First-principles data

r²SCAN predicts that Fe9Ge2As [#194] has a theoretical band gap of 0.0 eV.
HSE06 predicts that Ga2GeTe [P-4m2] has a theoretical least direct gap of 1.19 eV.
r²SCAN predicts that CsSc16N16 [I-42m] has an elongation of the equilibrium shape of 1, a flatness of the equilibrium shape of 9.42, a share of the equilibrium shape on its main form of face of 82 %, a mean surface energy of the equilibrium shape of 0.29 J/m² and a sphericity of the equilibrium shape of 0.45.
r²SCAN predicts that filled skutterudite UFe4P12 has a shear modulus of 132 GPa and a Young's modulus of 314 GPa.